Calculated properties

Calculations on cubic Mn₃GaP (manganese gallium phosphide) [Pm-3m, #221] with HSE03 (remark: not the ground state) yield a net moment of 2.27 μB per atom.
Calculations on hexagonal SrFe₉Si₅ (strontium iron silicide) [P6₃/mmc, #194] with DFT-PBE yield a largest spin moment on one atom of 1.780 μB.
Calculations on rhombohedral Ta-Mo compound TaMo₄ [R-3m, #166] with PET-OMAD-S (machine-learned potential) yield a volume of 16.2 Å³ per atom.
Calculations on CuAu-I ordered InGaAs2 [P-4m2] (at 4.5 GPa) with DFT-PBEsol yield a lattice constant a of 4.059 Å, a lattice constant c of 5.781 Å, a density of 5.829 g/cm³, a mean distance to the nearest neighbour of 2.459 Å, a shortest distance from As to its first shell of neighbours of 2.424 Å and a longest distance from As to its first shell of neighbours of 2.562 Å.
Calculations on a two-dimensional structure of Pb₂SSe with LAK (remark: doubtful: the k-points may have missed a band edge, or a crossing of bands) yield an ionization potential of 4.55 eV.
Calculations on Al4PAs2Sb [Cm] with DFT-PBEsol yield a volume of 23.7 Å³ per atom.
Calculations on tetragonal Mn₂SSe [P4mm, #99] with rev-vdW-DF2 (remark: doubtful) yield a net moment of 0.66 μB per atom.
With DFT-PBE, we obtain for rock-salt lanthanum monotelluride [Fm-3m, #225] (+1.5% biaxial strain in the (110) plane, other dimensions held) a computed band gap of 0.00 eV. In the lab, unstrained LaTe (NaCl type, Fm-3m) shows a band gap of 0 eV (a metal, no gap).
With DFT-PBE, we obtain for L12 TaIr₃ [Pm-3m, #221] a bulk modulus of 327 GPa.
With PET-OMAD-S (machine-learned potential), we obtain for rhombohedral B₂NP [R3m, #160] (-0.8% biaxial strain in the (0001) plane) an energy relative to the unstrained cell of 1.610 meV/atom and a mean in-plane stress, positive in tension of -3.789 GPa.
Calculations on tetragonal Ag₂AlGaS₄ (silver aluminum gallium sulfide) [I-4, #82] with DFT-PBE yield a volume of 21.9 Å³ per atom.
With DFT (LDA), we obtain for tetragonal CsKSnCl₆ (cesium potassium tin chloride) [P4₂/mmc, #131] a computed band gap of 2.22 eV.